DFT results

According to HSE06, a (110) slab of Ca-Mg-Au compound Ca2MgAu in P4/mmm, No. 123 (d_slab = 5.1 Å) has a computed band gap of 0.0 eV.

At the BEEF-vdW level, Al at the Co position in CuCoSnS4 (copper cobalt tin sulfide) in Imma, No. 74 (substituted fraction x = 1/4) (remark: doubtful: it includes the strain energy of another functional's geometry) shows a substitution energy of -2.0 eV.